Calculated properties

Crystal; Space group; System; Method; Result
InSbSeTe2; -; sheet, +3% biaxial strain in its plane; PBE; "direction-averaged hole mass mh (harmonic mean) 0.927 m0; strain energy 12.28 meV/atom; average in-plane stress (tensile positive) 2.009 N/m"
KLaSn₂O₆; P4/mmm, tetragonal; +1.5% equibiaxial strain in (001); MACE-MPA-0 (machine-learned potential); volume 14 Å³/atom
GeSb₂SeTe₃; R3m, rhombohedral; -0.75% uniaxial strain parallel to [112̄0]; rev-vdW-DF2; volume 30 Å³/atom
GeSSe; C2, monoclinic; -; HSE03; computed bandgap energy 2.1 eV